Calculated properties

Calculations on barium-site lutetium (LuBa) in NbLaBa2O6 in C2/m (sublattice concentration 1/6) with AM05 (remark: doubtful: it includes the strain energy of another functional's geometry) yield a substitution energy of 0.76 eV.
Calculations on niobium-site tantalum (TaNb) in NbCs2Br2I4 in I4/mmm (sublattice concentration 1/4) with r2SCAN yield a density of states within about 0.4 eV of the Fermi level of 0.759 states/eV per atom.
Calculations on a (001)-oriented film of Pt2Mo (thickness of about 12 Å, with substitution of the outermost Pt by Au) with WC yield a density of states within about 0.2 eV of the Fermi level of 0.751 states/eV per atom.
With r2SCAN, we obtain for a neutral nitrogen self-interstitial (N_{i}) in GaSc5Y2N8 in C222 (32-atom supercell) (remark: doubtful: the result may have an error that comes from the set-up or the analysis) a largest spin moment on one atom of 0.222 μB.
With PBEsol, we obtain for Si substituting for As in CeNiAs in P-6m2 (1 in 8) a lattice constant a of 4.059 Å, a lattice constant c of 3.871 Å, a mean distance from the doped site to its 3 nearest neighbours of 2.297 Å and a change in volume per atom of -0.214 %.
With PBEsol, we obtain for oxygen-site sulfur (SO) (site 4 of 4) in Mn4MgO8 in C2 (sublattice concentration 1/16) a lattice constant a of 10.23 Å, a lattice constant b of 5.556 Å, a lattice constant c of 6.436 Å, a mean distance from the doped site to its 4 nearest neighbours of 2.414 Å and a change in volume per atom of 9.707 %.
Calculations on Ni2Fe in Cmcm with r2SCAN+rVV10 (remark: doubtful: it includes the strain energy of another functional's geometry) yield a formation energy of -0.10 eV/atom.
With AM05, we obtain for zirconium-site antimony (SbZr) in polar orthorhombic zirconia (sublattice concentration 1/16) a net spin moment of the cell of 0.998 μB and a largest spin moment on one atom of 0.267 μB.
Calculations on the (10-10) surface of In3SbTe2 in P-3m1 (3.7 Å film) with PBEsol (remark: doubtful) yield a density of states within about 0.2 eV of the Fermi level of 0.525 states/eV per atom.
With r2SCAN, we obtain for Cu3Hf in Pmmn a volume of 13.9 Å³/atom.
Calculations on CsRbNa4Ag6P4 in P2/m with MS-PBEl (remark: doubtful: it includes the strain energy of another functional's geometry) yield a formation energy of -0.31 eV/atom.
With r2SCAN, we obtain for a (110) slab of ZrHf4C5 in I4/m (t_film = 10.3 Å) a density of states within about 0.2 eV of the Fermi level of 0.116 states/eV per atom.